Crystal & Symmetry & System & Functional & net magnetic moment μ [μ_B/atom] \\
\hline
CrTiHfN3 & Imm2 & (010) slab, 6.5 Å film & optB88-vdW & 0.41 \\